{"compound": "CoTa2", "space_group": "#140", "system": "bismuth-on-tantalum substitution, 1 in 16", "method": "r²SCAN+SOC", "remark": "doubtful: it includes the strain energy of another functional's geometry", "substitution energy [eV]": 2.08}
{"compound": "La2GeI2", "system": "selenium-on-iodine substitution in a sheet, 1 in 14", "method": "PET-MAD-S 1.6 (machine-learned potential)", "substitution energy [eV]": 0.45}